First-principles data

Compound, Symmetry, Case, Theory, Largest long-lived d-shell local moment in the paramagnetic state [μ_B], Largest instantaneous d-shell moment m_inst [μ_B]
tausonite (strontium titanate), -, "Mo_Ti, 1 in 8", PBEsol+DMFT, 1.360, 1.946
MnCoGe, P-62m, -, PBEsol+DMFT, 3.027, 3.286